{"compound": "Pb4MgS3Se2", "space_group": "I4mm", "method": "r2SCANh", "calculated band gap [eV]": 1.55}
{"compound": "ordered CaCuAs0.5Sb0.5", "space_group": "P-6m2", "method": "HSE06", "remark": "doubtful", "calculated band gap [eV]": 0.32}